DFT results

r2SCAN run on CuI (F-43m), tensile axis ∥ [110], all other σij = 0 finished: length of the most stretched Cu–I bond at 0% tensile strain = 2.604 Å, length of the most stretched Cu–I bond at 1% tensile strain = 2.608 Å, length of the most stretched Cu–I bond at 2.5% tensile strain = 2.615 Å, length of the most stretched Cu–I bond at 5% tensile strain = 2.631 Å, length of the most stretched Cu–I bond at 7.5% tensile strain = 2.652 Å, length of the most stretched Cu–I bond at 10% tensile strain = 2.677 Å